compound, case, theory, remark, core-level O 1s binding-energy shift (relative to its element's mean in the defect-free film) [eV]
amorphous In-Ga-Zn oxide (In:Ga:Zn = 1:1:2), "O atom (neighbours Ga at 1.87 Å (which has 4 O), Zn at 2.01 Å (4 O), Ga at 2.15 Å (5 O), In at 2.22 Å (5 O)), defect-free, quenched sample 3", HSE06 ΔSCF on r²SCAN geometries, not checked against measurements; a learned potential made the glass, 0.43
amorphous In-Zn-O with In:Zn = 1:1, "O atom (neighbours Zn at 1.96 Å (which has 4 O), In at 2.02 Å (5 O), In at 2.14 Å (6 O)), sample 1, generated by quenching, no defect introduced", LAK ΔSCF on r²SCAN geometries, not checked against measurements; a learned potential made the glass, -0.29